{"formula": "4H-SiC", "sg": "P63mc", "case": "Mg on Si's site next to interstitial C, 4H polytype, charge +1, spin 1/2, on the quasi-cubic site of Si, about Cs symmetry, nucleus: Si with 4 C at 1.87 to 1.88 Å, 2.52 Å from the atom with the most spin, mean of 2 alike", "xc": "PBEsol on HSE06 geometries", "Voronoi atomic spin population ρ [electrons]": 0.025}
{"formula": "the reaction Pt(CH2CHCH2)* + O* → Pt* + CH2CH(CH2)O* on Pt(111)", "xc": "optB88-vdW//rev-vdW-DF2", "remark": "this method puts whole depositions too far uphill", "energy change of the surface reaction, each species adsorbed on its own [eV]": 0.62}
{"formula": "gaseous Cr(CO)4(PMe3)⁺", "case": "quartet, cation of: tetracarbonyl(trimethylphosphine)chromium", "xc": "B2GP-PLYP-D3(BJ)//ωB97X-D3(BJ)", "remark": "a ground state's spin is unsure; spin-contaminated", "change in electronic energy from quartet to doublet [eV]": -0.46}
{"formula": "amorphous In-Ga-Zn oxide (In:Ga:Zn = 1:2:1)", "case": "O atom (bonded to 1 In and 2 Ga; 3.63 Å from the defect) at interstitial H (charge +1; as a hydroxyl; nearest metals Ga at 2.3 Å, Ga at 2.6 Å, In at 2.7 Å, Ga at 2.8 Å and In at 3.0 Å)", "xc": "LAK on r²SCAN geometries", "remark": "such values missed their lab check; a learned potential made the glass", "NQCC C_Q for ¹⁷O [MHz]": 5.17}
{"formula": "reaction Ru(MeCp)2* + O* → Ru(cyclo[C(CH2)CHCHCHCH])(MeCp)* + OH* on Ru(0001)", "xc": "harmonic transition-state theory on r²SCAN+rVV10//rev-vdW-DF2", "remark": "the same calculation in rev-vdW-DF2 missed its lab check on barriers; an adsorbate's ring lies on the surface, and has nearly left its metal", "base-10 logarithm of the per-site reverse rate constant in s⁻¹ at 300 °C and unit coverages": -11.2}
{"formula": "amorphous In-Ga-Zn oxide (In:Ga:Zn = 2:1:3)", "case": "O atom (bonded to 2 In and 1 Ga; to 2 In, 1 Ga and 1 Zn without the defect; 3.06 Å from the defect) at interstitial H (charge -1; as a hydroxyl; nearest metals Zn at 2.5 Å, Ga at 2.7 Å, Zn at 2.7 Å, In at 2.9 Å and In at 2.9 Å)", "xc": "r²SCAN", "remark": "such values missed their lab check; a learned potential made the glass; it may ionize in a larger cell; metals trap two of the electrons, and in HSE06 such forms are almost never as stable as charge +1; includes a lasting rearrangement of the glass", "NQCC C_Q for ¹⁷O [MHz]": 4.21, "quadrupole asymmetry parameter η": 0.28}
{"formula": "Ge", "case": "Re_Ge center, in the q = -1 charge state", "xc": "PBEsol (partly with r²SCAN force constants) + T-matrix", "remark": "not checked against measurements; the host's gap nearly or wholly closes in this functional", "lowest phonon scattering resonance frequency (sharp or broad) from phase-shift analysis [THz]": 1.9}
{"formula": "amorphous In-Ga-O with In:Ga = 1:5", "case": "O atom (neighbours Ga at 1.82 Å (which has 4 O), Ga at 1.89 Å (5 O), Ga at 1.97 Å (6 O)), quenched sample no. 7, free of defects, convolved with a 1 eV broadening function, energies calibrated on the observed peak of ZnO", "xc": "LAK with a full core hole on r²SCAN geometries", "remark": "not checked against measurements; a learned potential made the glass", "peak absorption cross section at the oxygen K edge (1st peak out of 4) [Mb]": 0.87, "O K-edge XANES peak height (absolute cross section, 2nd of 4 peaks) [Mb]": 0.85, "maximum cross-section of the 3rd of 4 peaks in the O K-edge absorption spectrum [Mb]": 0.79, "σ_abs at the 4th of 4 O K-edge maxima [Mb]": 0.40}
{"formula": "slab of Pca2_1 HfO₂(111) in contact on both sides with the (111) surface of short-circuited chromium electrodes", "case": "ferroelectric thickness 6 cation layers, mismatch strain applied to the bcc Cr metal, abrupt junctions, one domain, P referred to centrosymmetric cubic fluorite", "xc": "PBEsol with a finer k-mesh on r²SCAN+rVV10 geometries", "remark": "the same calculation in r2SCAN+rVV10 missed its lab check; the electrode is strained by up to 5.6%; sensitive to spin; includes any change in the interface's bonding", "ferroelectric modulation of the electron barrier height (polarisation away from minus towards the electrode) [eV]": -0.41}
{"formula": "the aqueous oxidation of the Ge-H bond of Ge(GeH3)3-H (a cluster model of germanium) by H2SO5", "case": "3 further explicit waters, etchant at 1 mol/L, its parts already together, one-step oxidation", "xc": "PBE0-D3(BJ)/SMD//B3LYP-D4", "remark": "this method missed its lab check; B3LYP-D4 and ωB97M-V disagree, so the saddle may be misplaced; ωB97M-V's barriers for Ge and SiGe are far above those from measured etch rates", "activation free energy at 25 °C (largest rise from the reactants or any earlier minimum) [kJ mol⁻¹]": 82.2, "log10 of the per-bond transition state theory rate in s⁻¹ at 25 °C with 1 M preformed etchant complex": -1.6}
{"formula": "pristine monoclinic HfO₂(1̄11)", "case": "surface Hf atom (bonded to 6 O and H; 1.4 Å below the adsorbate-free surface's top heavy atom) beside intact adsorbed SiH3(NiPr2), surface concentration Γ = 0.76 nm⁻²", "xc": "PBEsol ΔSCF on r²SCAN+rVV10 geometries", "remark": "its lab check passed, but had no case like this; its calibration, in a metal, may not carry over; at best metastable, as a reacted form is lower; less sure for a transition metal in a compound", "BE(Hf 4f7/2) relative to E_vac of the surface prior to adsorption (single-line experimental calibration) [eV]": 21.21}
{"formula": "amorphous InGaZnO₄ with 6.9 OH/nm²", "case": "band of the bend of OH bonded to In and Zr (the 3rd highest in wavenumber of 3 such; one mode per cell) at the reacting site after the step O-ZrCl3* + H2O → O-ZrCl2(OH)* + HCl (earlier: ZrCl4 binds at O-H and loses Cl as HCl), 1.2 nm² surface cell", "xc": "GGA-PBEsol", "remark": "such values missed their lab check in r2SCAN+rVV10; one small patch, and a learned potential made the glass; other bonds also changed, which the equation doesn't show; the product may have lower forms", "harmonic frequency [cm-1]": 755}